Calculated properties

PET-MAD-S 1.6 (machine-learned potential) predicts that InGaAsSb [P3m1] has a mean lattice thermal conductivity at 300 K of 9.817 W/(m K), a lattice thermal conductivity across the c axis at 300 K of 10.30 W/(m K), a lattice thermal conductivity along the c axis at 300 K of 8.847 W/(m K) and a mean lattice thermal conductivity at 300 K with a single isotope of each element of 9.889 W/(m K).